r²SCAN+rVV10 gives the etch step *Zn + *OH + HI(g) → *Zn-I + H2O(g) (HI turning OH into H2O, with its I going to Zn) on a-InGaZnO4, surface OH number density = 6.9 per nm² (A = 1.16 nm² per surface cell) (remark: one patch of a glass that a learned potential made; the surface is metastable, as it has a lower form) a new Zn–I bond length in the product of 2.76 angstrom.